Calculated properties

## Ta2NbC3 (I4/mmm, no. 139), B-for-C substitution (next to 4 Nb and 2 Ta), 1 in 15
GGA-PBEsol results
lattice constant a: 3.144 Å
lattice constant c: 13.38 Å
mean distance from the doped site to its 6 nearest neighbours: 2.234 Å
change in volume per atom: 0.517 %

## MnFe2Co2 (Immm, no. 71)
PET-OMat-S (machine-learned potential) results
shear modulus (Hill average): 65.15 GPa
Young's modulus (Hill average): 158.7 GPa
Poisson's ratio (Hill average): 0.218
longitudinal speed of sound in a polycrystal: 4.624 km/s
transverse speed of sound in a polycrystal: 2.777 km/s
elastic Debye temperature: 408.9 K